Calculations on Li2FeF4 in P4122 with PBE+U yield a magnetization M of 0.57 Bohr magnetons per atom. Calculations on WAl5 in #182 with DFT-PBE yield a volume per atom of 15.5 A^3/atom. With SevenNet-l3i5 (machine-learned potential), we obtain for WCoNi2Si8 in #10 a volume per atom of 13.9 A^3/atom. With DFT-r2SCAN, we obtain for LaBiAl2O6 in #155 an enthalpy of formation of -2.99 eV per atom.